{"compound": "La3NiO", "space_group": "Pnma", "method": "DFT-r2SCAN", "shear modulus [GPa]": 24, "Young's modulus [GPa]": 63}
{"compound": "Hf2TiO6", "space_group": "P42/mnm", "method": "r²SCAN+U", "shear modulus [GPa]": 112, "Young's modulus [GPa]": 289}